1. ZrSeS (P21/m): r2SCAN+rVV10 monolayer electron affinity χ 5.21 eV, geometric thickness of one layer (without vdW radii) 3.19 Å, monolayer strain on release from the crystal 0.0 %, stacking period per layer in the parent crystal 6.07 Å, shortest interatomic distance between layers 3.65 Å
2. Cu2ReCl6 (#148): r2SCAN+rVV10 monolayer electron affinity χ 4.87 eV, geometric thickness of one layer (without vdW radii) 2.79 Å, stacking period per layer in the parent crystal 5.73 Å, shortest interatomic distance between layers 3.56 Å
3. HfVCl6 (#163): r2SCAN+U+rVV10 monolayer electron affinity χ 3.81 eV, geometric thickness of one layer (without vdW radii) 2.83 Å, monolayer strain on release from the crystal 0.2 %, stacking period per layer in the parent crystal 5.85 Å, shortest interatomic distance between layers 3.66 Å
4. PbSnBrCl3 (#63): r2SCAN+rVV10 monolayer electron affinity χ 4.13 eV, geometric thickness of one layer (without vdW radii) 9.11 Å, stacking period per layer in the parent crystal 8.53 Å, shortest interatomic distance between layers 3.66 Å
5. NaNpCl6 (#12): r2SCAN+rVV10 monolayer electron affinity χ 6.47 eV, single-layer total magnetization 2 μB per formula unit, geometric thickness of one layer (without vdW radii) 3.54 Å, stacking period per layer in the parent crystal 5.40 Å, shortest interatomic distance between layers 3.65 Å
6. ZrTeSe (C2/m): r2SCAN+rVV10 monolayer electron affinity χ 5.03 eV, geometric thickness of one layer (without vdW radii) 3.61 Å, monolayer strain on release from the crystal 0.2 %, stacking period per layer in the parent crystal 6.54 Å, shortest interatomic distance between layers 3.86 Å
7. RbTl2NbO4 (#31): r2SCAN+rVV10 monolayer electron affinity χ 1.64 eV, geometric thickness of one layer (without vdW radii) 5.06 Å, stacking period per layer in the parent crystal 7.30 Å, shortest interatomic distance between layers 3.73 Å
8. Mn2TiS6 (C2/m): r2SCAN+rVV10 monolayer electron affinity χ 5.54 eV, geometric thickness of one layer (without vdW radii) 2.81 Å, monolayer strain on release from the crystal 0.0 %, stacking period per layer in the parent crystal 5.84 Å, shortest interatomic distance between layers 3.59 Å
9. BaRe2O8 (#164): r2SCAN+rVV10 monolayer electron affinity χ 4.09 eV, geometric thickness of one layer (without vdW radii) 7.16 Å, monolayer strain on release from the crystal 0.7 %, stacking period per layer in the parent crystal 4.85 Å, shortest interatomic distance between layers 3.08 Å
10. In2TeSe2 (#12): r2SCAN+rVV10 monolayer electron affinity χ 4.76 eV, geometric thickness of one layer (without vdW radii) 8.04 Å, stacking period per layer in the parent crystal 10.40 Å, shortest interatomic distance between layers 3.78 Å
11. C4H3CuI2N2 (#14): r2SCAN+rVV10 monolayer electron affinity χ 4.14 eV, geometric thickness of one layer (without vdW radii) 5.33 Å, stacking period per layer in the parent crystal 6.97 Å, shortest interatomic distance between layers 3.08 Å
12. LaI2Cl (#63): r2SCAN+rVV10 monolayer electron affinity χ 3.60 eV, geometric thickness of one layer (without vdW radii) 3.69 Å, stacking period per layer in the parent crystal 6.86 Å, shortest interatomic distance between layers 3.95 Å
13. Hf(SO4)2·4H2O (Fddd): r2SCAN+rVV10 monolayer electron affinity χ 2.13 eV, geometric thickness of one layer (without vdW radii) 4.78 Å, stacking period per layer in the parent crystal 6.44 Å, shortest interatomic distance between layers 1.66 Å
14. ScVTe2O8 (#14): r2SCAN+rVV10 monolayer electron affinity χ 4.02 eV, geometric thickness of one layer (without vdW radii) 6.41 Å, stacking period per layer in the parent crystal 7.22 Å, shortest interatomic distance between layers 2.66 Å
15. Bi2MnTe4 (#166): r2SCAN+rVV10 monolayer electron affinity χ 3.99 eV, single-layer total magnetization 5 μB per formula unit, geometric thickness of one layer (without vdW radii) 10.86 Å, monolayer strain on release from the crystal -0.3 %, stacking period per layer in the parent crystal 13.91 Å, shortest interatomic distance between layers 3.95 Å
16. Pd4Te3Br4 (#2): r2SCAN+rVV10 monolayer electron affinity χ 5.34 eV, geometric thickness of one layer (without vdW radii) 7.23 Å, stacking period per layer in the parent crystal 6.86 Å, shortest interatomic distance between layers 3.27 Å
17. In2HfF6 (P-3m1): r2SCAN+rVV10 monolayer electron affinity χ 1.88 eV, geometric thickness of one layer (without vdW radii) 5.44 Å, monolayer strain on release from the crystal -5.4 %, stacking period per layer in the parent crystal 4.86 Å, shortest interatomic distance between layers 3.07 Å
18. TlNpBr4 (#15): r2SCAN+rVV10 monolayer electron affinity χ 3.87 eV, single-layer total magnetization 4 μB per formula unit, geometric thickness of one layer (without vdW radii) 3.22 Å, stacking period per layer in the parent crystal 5.74 Å, shortest interatomic distance between layers 3.68 Å
19. PtSe2F (P-1): r2SCAN+rVV10 monolayer electron affinity χ 5.71 eV, geometric thickness of one layer (without vdW radii) 5.49 Å, stacking period per layer in the parent crystal 6.19 Å, shortest interatomic distance between layers 3.06 Å
20. Sm(NH2SO3)3·2H2O (#2): r2SCAN+rVV10 (remark: 4f levels left out) monolayer electron affinity χ 1.11 eV, geometric thickness of one layer (without vdW radii) 7.33 Å, stacking period per layer in the parent crystal 7.86 Å, shortest interatomic distance between layers 1.82 Å
21. TaMoS4 (#8): r2SCAN+rVV10 monolayer electron affinity χ 6.00 eV, geometric thickness of one layer (without vdW radii) 3.12 Å, monolayer strain on release from the crystal 0.0 %, stacking period per layer in the parent crystal 6.09 Å, shortest interatomic distance between layers 3.51 Å
22. Zn2P2Se6 (#12): r2SCAN+rVV10 monolayer electron affinity χ 3.90 eV, geometric thickness of one layer (without vdW radii) 3.35 Å, monolayer strain on release from the crystal 0.0 %, stacking period per layer in the parent crystal 6.74 Å, shortest interatomic distance between layers 3.96 Å
23. CrIrCl6 (#5): r2SCAN+U+rVV10 monolayer electron affinity χ 4.82 eV, single-layer total magnetization 3 μB per formula unit, geometric thickness of one layer (without vdW radii) 2.67 Å, monolayer strain on release from the crystal 0.0 %, stacking period per layer in the parent crystal 5.74 Å, shortest interatomic distance between layers 3.60 Å
24. SrSn2I6 (#12): r2SCAN+rVV10 monolayer electron affinity χ 3.55 eV, geometric thickness of one layer (without vdW radii) 3.71 Å, monolayer strain on release from the crystal 0.0 %, stacking period per layer in the parent crystal 7.02 Å, shortest interatomic distance between layers 4.17 Å